DFT results

| formula | symmetry | system | method | remark | result |
|---|---|---|---|---|---|
| TiNi2Pt | P4/mmm | - | r²SCAN-L | - | density of states within about 0.2 eV of the Fermi level 0.334 states/eV per atom; mean Fermi velocity 2.376 10⁵ m/s |
| monoclinic VW2S3Se3 | Cm, #8 | +1.5% biaxial strain parallel to (100) | mBEEF | - | density of states within about 0.2 eV of the Fermi level 0.366 states/eV per atom |
| Pd2Te3 | R-3m | - | PBEsol | - | density of states within about 0.2 eV of the Fermi level 0.382 states/eV per atom |
| monoclinic ordered Sn0.5Ge0.5 | C2/m, #12 | under biaxial strain of +1.6% in the (001) plane, other dimensions fixed | EV93 | - | density of states within about 0.2 eV of the Fermi level 0.016 states/eV per atom |
| tetragonal Ru4MoTi5 | P4/mmm, #123 | [001]–[110] shear strain: +3% | HSE06 | - | density of states within about 0.2 eV of the Fermi level 0.365 states/eV per atom; energy relative to the unstrained cell 2.804 meV/atom; shear stress 2.262 GPa |
| hexagonal AlCoMg2 | P6_3/mmc, #194 | in the unit cell of Mg2PtAl | r2SCAN | - | density of states within about 0.2 eV of the Fermi level 0.817 states/eV per atom; shear modulus (Hill average) 31.35 GPa; Young's modulus (Hill average) 79.75 GPa; elastic constant C11 106.7 GPa; elastic constant C12 50.86 GPa; elastic constant C13 36.03 GPa |
| monoclinic Cu7Pd3 | C2/m, #12 | ε = +2.4% along [001], all other strain components zero | r2SCAN | - | density of states within about 0.2 eV of the Fermi level 0.304 states/eV per atom; energy relative to the unstrained cell 5.762 meV/atom; uniaxial stress, positive in tension 5.799 GPa |
| tetragonal Cu2NiIr3 | P4mm, #99 | in the unit cell of Co3NiCu2 | r²SCAN-L | - | density of states within about 0.2 eV of the Fermi level 0.754 states/eV per atom |
| trigonal CoRu7W2 | P3m1, #156 | [1-100]–[0001] shear strain: +4.5% | PBEsol | - | density of states within about 0.2 eV of the Fermi level 0.903 states/eV per atom; spin polarisation near the Fermi level -2.80 %; largest spin moment on one atom 0.511 μB; energy relative to the unstrained cell 13.13 meV/atom; shear stress 6.797 GPa |
| orthorhombic Au2Cu3Pd3 | Cmmm, #65 | under biaxial strain of +2% in the (001) plane, other dimensions fixed | MVS | - | density of states within about 0.2 eV of the Fermi level 0.375 states/eV per atom |
| cubic MnCrW2 | Fm-3m, #225 | - | WC | - | density of states within about 0.2 eV of the Fermi level 0.855 states/eV per atom; mean Fermi velocity 3.210 10⁵ m/s |
| 1T-vanadium(IV) telluride | - | -3% biaxial strain parallel to (0001) | rev-vdW-DF2 | - | density of states within about 0.2 eV of the Fermi level 0.727 states/eV per atom; mean Fermi velocity 3.189 10⁵ m/s; spin polarisation near the Fermi level -7.02 %; largest spin moment on one atom 0.581 μB; magnetocrystalline anisotropy per volume (positive for an easy axis) -0.975 MJ/m³; orbital moment of the most magnetic element -0.005 μB |
| FrHgCu2S2 | C2/m | on the lattice of FrAuCu2S2 | BEEF-vdW | - | density of states within about 0.2 eV of the Fermi level 0.577 states/eV per atom |
| tetragonal elemental iodine | I4/mmm, #139 | - | r2SCAN | - | density of states within about 0.2 eV of the Fermi level 0.451 states/eV per atom |
| tetragonal ordered Sn0.625Si0.375 | P-4m2, #115 | [110]–[001] shear strain: +3.38% | PBEsol | - | density of states within about 0.2 eV of the Fermi level 0.148 states/eV per atom; energy relative to the unstrained cell 3.458 meV/atom; shear stress 1.132 GPa |
| monoclinic Al2CuAu6 | C2/m, #12 | - | PBEsol | - | density of states within about 0.2 eV of the Fermi level 0.276 states/eV per atom |
| Zn3Bi2 | P-3m1 | - | LDA | - | density of states within about 0.2 eV of the Fermi level 0.353 states/eV per atom |
| monoclinic WNbTaS6 | Cm, #8 | - | rev-vdW-DF2 | doubtful | density of states within about 0.2 eV of the Fermi level 0.338 states/eV per atom |
| orthorhombic NiCoZr2 | Amm2, #38 | ε = -3% along [001], all other strain components zero | vdW-DF-C09 | - | density of states within about 0.2 eV of the Fermi level 0.820 states/eV per atom; mean Fermi velocity 3.150 10⁵ m/s |
| LiTiPb2O6 | R3 | - | r2SCAN | - | density of states within about 0.2 eV of the Fermi level 0.273 states/eV per atom |
| V2CoNi2Si4 | P3m1 | - | SCAN | - | density of states within about 0.2 eV of the Fermi level 0.379 states/eV per atom; spin polarisation near the Fermi level 60.90 %; largest spin moment on one atom 0.770 μB |
| orthorhombic AlZnBa2 | Imm2, #44 | -2.25% biaxial strain parallel to (100) | optB88-vdW | doubtful: the k-mesh, or the interpolation on it, may be too coarse | density of states within about 0.2 eV of the Fermi level 0.801 states/eV per atom; mean Fermi velocity 3.549 10⁵ m/s; energy relative to the unstrained cell 7.218 meV/atom |
| rhombohedral Ni2Mn3CoFe2 | R3m, #160 | in the unit cell of Fe2CoPd3Ni2 | r2SCAN | - | density of states within about 0.2 eV of the Fermi level 0.766 states/eV per atom; spin polarisation near the Fermi level -59.81 %; largest spin moment on one atom 3.758 μB |
| cubic HgRb2F6 | Fm-3m, #225 | - | MS1 | doubtful: the average over energy may be far from the value at the Fermi level itself, and can even change the other way | density of states within about 0.2 eV of the Fermi level 0.956 states/eV per atom |
| orthorhombic NiCu3Ti2 | Cmmm, #65 | in the unit cell of Ti2Cu3Al | HSE12s | doubtful: it relaxed to a cell whose proportions differ from the given one's by over 8% | density of states within about 0.2 eV of the Fermi level 0.456 states/eV per atom; spin polarisation near the Fermi level 1.75 %; largest spin moment on one atom 1.128 μB |
| rhombohedral Ni3CoSi4 | R3, #146 | +1% biaxial strain parallel to (11-20) | r2SCAN | - | density of states within about 0.2 eV of the Fermi level 0.247 states/eV per atom; energy relative to the unstrained cell 2.312 meV/atom; mean in-plane stress, positive in tension 3.276 GPa |
| monoclinic AlAg6Y2 | C2/m, #12 | - | r2SCAN | - | density of states within about 0.2 eV of the Fermi level 0.440 states/eV per atom |
| In4AlP2Sb3 | C2 | - | N12 | - | density of states within about 0.2 eV of the Fermi level 0.418 states/eV per atom |
| orthorhombic GaKOSe | Pmm2, #25 | - | r2SCAN | - | density of states within about 0.2 eV of the Fermi level 0.144 states/eV per atom |
| rhombohedral CrMn2GeS6 | R3, #146 | uniaxially strained by +1.5% along [0001] | PBEsol | - | density of states within about 0.2 eV of the Fermi level 0.499 states/eV per atom; spin polarisation near the Fermi level -72.54 %; largest spin moment on one atom 2.398 μB; energy relative to the unstrained cell 1.229 meV/atom; uniaxial stress, positive in tension 1.680 GPa |
| trigonal Al6Cu3Co | P3m1, #156 | - | HSEsol | - | density of states within about 0.2 eV of the Fermi level 0.141 states/eV per atom |
| Ti5Cu3Ru2 | P3m1 | on the lattice of Ti5Cu3Al2 | PBEsol | - | density of states within about 0.2 eV of the Fermi level 1.093 states/eV per atom |